{"compound": "bare Mo(110)", "system": "C atom (bonded to H, O and 2 C; one of 4 alike) of intact adsorbed Hf(OiPr)4, coverage 0.65 per nm²", "method": "r2SCAN ΔSCF on r2SCAN+rVV10 geometries", "remark": "not checked against measurements", "core-level C 1s binding-energy shift (relative to C bonded to H, O and 2 C in gaseous Hf(OiPr)4, after adding the adsorbate-free surface's work function) [eV]": -0.75, "initial-state part of the C 1s shift (relative to C bonded to H, O and 2 C in gaseous Hf(OiPr)4, after adding the adsorbate-free surface's work function) [eV]": 1.49, "final-state (screening) part of the C 1s shift (relative to C bonded to H, O and 2 C in gaseous Hf(OiPr)4, after adding the adsorbate-free surface's work function) [eV]": -2.24}
{"compound": "α-cristobalite SiO2(101) slab with single (Q3) silanols at a coverage of 4.9 nm⁻²", "system": "C atom (in a molecule with no bond to the surface; bonded to 3 H and N; one of 4 alike) of intact adsorbed W(NtBu)2(NMe2)2, 0.61 nm⁻² coverage", "method": "PBEsol ΔSCF on r2SCAN+rVV10 geometries", "remark": "not checked against measurements", "C 1s chemical shift referenced to C bonded to 3 H and N in gaseous bis(tert-butylimido)bis(dimethylamido)tungsten [eV]": -0.06}
{"compound": "(-111)-oriented monoclinic HfO2 after surface hydroxylation (2.3 × 10¹⁴ terminal and 2.3 × 10¹⁴ bridging OH groups/cm²)", "system": "C atom (in C12H15HfO; bonded to 3 H and C; one of 2 alike) of the adsorbed product of the step O-Hf(MeCp)2(OMe)* + H2O → O-Hf(MeCp)2(OH)* + MeOH (earlier: Hf(MeCp)2Me(OMe) binds at O-H and loses Me as CH4), 0.76 nm⁻² coverage", "method": "HSE06 ΔSCF on r2SCAN+rVV10 geometries", "remark": "not checked against measurements; the product may have lower forms", "core-level C 1s binding-energy shift (relative to C bonded to 3 H and C in gaseous Hf(MeCp)2Me(OMe)) [eV]": -0.13}
{"compound": "pristine (0001) facet of α-phase Al2O3", "system": "C atom (bonded to 2 H and O, and to O of the surface) of intact adsorbed HCHO, 0.73 nm⁻² coverage", "method": "HSE06 ΔSCF on r2SCAN+rVV10 geometries", "remark": "not checked against measurements", "ΔBE(C 1s) vs. C bonded to 2 H and O in HCHO(g) [eV]": -2.28}
{"compound": "adsorbate-free β-Si3N4(0001)", "system": "C atom (bonded to H and 2 C; C-C 1.38 to 1.42 Å) of intact adsorbed HfCp(NMe2)3, 0.67 nm⁻² coverage", "method": "PBEsol ΔSCF on r2SCAN+rVV10 geometries", "remark": "not checked against measurements; the surface is metastable, as it has a lower form; partly dissociated, with a bond stretched by over 18%; at best metastable, as a reacted form is lower; less sure, as electrons probably drifted into a level that the hole pulls down", "C 1s BE shift from gas-phase CpHf(NMe2)3 (reference atom: C bonded to H, 2 C and Hf) [eV]": 0.43}
{"compound": "SiO2 film on (11-20)-oriented 4H-SiC", "system": "C atom (bonded to 1 H at 1.09 Å and 3 Si at 1.86 Å; bonded to the added H; 2.2 Å into the 4H-SiC from the interface) at a Si vacancy with added 2 H (charge -2; 2.2 Å into the 4H-SiC from the interface) in a stack", "method": "PBEsol ΔSCF on HSE06 geometries", "remark": "atoms' shifts narrowly missed their lab check; one small model of the interface", "change in the same atom's C 1s binding energy on introducing the defect [eV]": -1.11, "initial-state part of the defect-induced C 1s BE shift (same atom, with vs. without the defect) [eV]": -1.34, "final-state relaxation contribution to the C 1s BE shift vs. the same atom with no defect [eV]": 0.23}